formula	functional	ideal work of separation [J m⁻²]	smallest cross-interface atomic separation [Å]	interface dipole (ID) [eV]
Lu$_2$Ti$_2$O$_7$(100)/SnTe(100) interface	r2SCAN+rVV10	0.713	2.07	0.896
SrF$_2$(111)/RbYS$_2$(0001) interface	r2SCAN+rVV10	0.203	3.02	0.532
GaSb(110)/FeSi(110) interface	r2SCAN+rVV10	2.14	2.40	-1.02
MgF$_2$(100)/rhombohedral CuAlO$_2$(11-20) interface	r2SCAN+rVV10	1.24	1.76	1.27